Calculated properties

1. HfSeTe, sheet, -1% biaxial strain in its plane: DFT (PBE) density of electronic states g(E) within roughly 0.2 eV on either side of the Fermi level 0.216 states/eV per atom, strain energy Es 2.181 meV/atom, average in-plane stress σ2D (+ tensile, − compressive) -0.638 N/m
2. monoclinic Hf3ZrTi2N6 (Pm), +0.75% biaxial strain in the (001) plane: DFT (PBE) lattice constant a 5.513 Å, cell parameter along the b axis 3.181 Å, lattice parameter c 7.687 Å, density ρ 9.936 g/cc, avg. NN distance rNN 2.204 Å, shortest Ti–neighbor distance in the first coordination shell 2.172 Å
3. trigonal TiCo2Cu (P3m1): DFT (PBEsol) formation energy 0.10 eV/atom
4. rhombohedral Y3Sc3InN7 (R3m), +3% uniaxial strain along [0001]: DFT (PBE) CBM effective mass 0.31 m_0
5. hexagonal MgS (P63mc), +2.4% biaxial strain in the (0001) plane: PBE+D3 strain energy Es 7.862 meV/atom, average in-plane normal stress (+ tensile, − compressive) 2.195 GPa
6. Ti3AlSi2 (P63/mmc): PET-MAD-S 1.6 (machine-learned potential) bulk elastic modulus 110 GPa
7. tetragonal SiGe (I-4m2), -2.4% biaxial strain in the (001) plane, other dimensions held: GLLB-SC CBM effective mass 0.26 m_0
8. orthorhombic AgGaSeS (I212121): DFT (r2SCAN) lattice constant a 5.758 Å, cell parameter along the b axis 5.981 Å, lattice parameter c 10.71 Å, density ρ 5.197 g/cc, avg. NN distance rNN 2.389 Å, shortest S–neighbor distance in the first coordination shell 2.301 Å